Calculated properties

compound; space group; theory; result
GeK2MgS3Se; Cm; r2SCAN meta-GGA; "average distance from Se to its 2 nearest neighbors 2.494 Å; average distance from S to its 2 nearest neighbors 2.363 Å"
GaGeNaSSe3; P1; r2SCAN meta-GGA; average distance from Se to its 2 nearest neighbors 2.390 Å
AlCsSSe; Ama2; r2SCAN meta-GGA; average distance from Se to its 2 nearest neighbors 2.393 Å
K2MgGeSe2S2; C2; r2SCAN meta-GGA; "average distance from Se to its 2 nearest neighbors 2.496 Å; average distance from S to its 2 nearest neighbors 2.364 Å"
Ge4S4SeTe; P1; DFT (PBEsol); average distance from Se to its 2 nearest neighbors 2.389 Å
B2PbS2Se2; C2; r2SCAN meta-GGA; "average distance from Se to its 2 nearest neighbors 2.078 Å; average distance from S to its 2 nearest neighbors 1.924 Å"
Ge2SSeTe2; Cm; rVV10; "average distance from Se to its 2 nearest neighbors 2.454 Å; average distance from Te to its 2 nearest neighbors 2.643 Å"
AlNaSe2SnTe2; C2; r2SCAN meta-GGA; "average distance from Se to its 2 nearest neighbors 2.476 Å; average distance from Te to its 2 nearest neighbors 2.693 Å"